Computed values

According to HSE06 hybrid DFT, an As-vacancy defect near the interface of pseudomorphically strained Al0.25Ga0.75As on GaAs(001) (7.8 Å into Al0.25Ga0.75As from interface 2, local environment 1 Al + 3 Ga) (remark: one site in one model; a metastable level; this method missed its lab check) has an ε(+1/0) − E_VBM, Al0.25Ga0.75As of 0.81 eV, an E_c − E(+1/0), Al0.25Ga0.75As of 0.76 eV, an ε(0/-1) − E_VBM, GaAs of 0.62 eV, an E_c − E(0/-1), GaAs of 0.63 eV, an ε(0/-1) − E_VBM, Al0.25Ga0.75As of 0.76 eV and an E_c − E(0/-1), Al0.25Ga0.75As of 0.81 eV.